DFT results

* hexagonal GaSc2N3 (P-6m2, No. 187): PBEsol mean atomic volume 12 Å3/atom
* orthorhombic MoW2NbSe8 (Pmm2, No. 25), (010) in-plane biaxial strain of -2.25%, no out-of-plane cell relaxation: PBE+D3(BJ) (remark: doubtful) electronic DOS in a window of about ±0.4 eV centered on the Fermi energy 0.284 states/eV per atom